DFT results

formula & system & functional & Zn-Cl distance (bond that the reaction forms) [Å] & Zn-Cl Mayer bond order (bond that the reaction forms) \\
\hline
reactant complex of the gas-phase ligand exchange TiCpCl3 + Zn(C2H5)2 → Ti(C2H5)CpCl2 + Zn(C2H5)Cl & spin-zero state & ωB97X-D3(BJ) & 2.93 & 0.08 \\